Simulation summary

AlGaSb<sub>2</sub> (R3m, rhombohedral), 4/4 superlattice by DFT-PBEsol -> average lattice thermal conductivity at 300 K 25.62 W/m-K, lattice thermal conductivity κ<sub>⊥</sub> (normal to c) at 300 K 27.48 W/m-K, lattice thermal conductivity κ<sub>L</sub> along c at 300 K 21.91 W/m-K, average lattice thermal conductivity of the isotopically pure crystal at 300 K 26.10 W/m-K
Al<sub>4</sub>BSb<sub>5</sub> (R3m, rhombohedral) by LAK -> average DOS within approximately ±0.2 eV of the Fermi level 0.026 states/eV per atom